[r²SCAN] non-crystalline Ga-Zn oxide of metal composition Ga:Zn = 5:1, Ga atom (bonded to 5 O; to 4 O without the defect; 2.56 Å from the defect) at interstitial H (charge -1; as a hydroxyl; nearest metals Ga at 2.6 Å, Zn at 2.7 Å, Ga at 3.1 Å, Ga at 3.2 Å and Ga at 3.3 Å) (remark: such values missed their lab check; a learned potential made the glass; metals trap two of the electrons, and in HSE06 such forms are almost never as stable as charge +1; includes a lasting rearrangement of the glass): nuclear quadrupole coupling constant C_Q of ⁷¹Ga = 9.1 MHz, asymmetry parameter η of the electric field gradient tensor = 0.89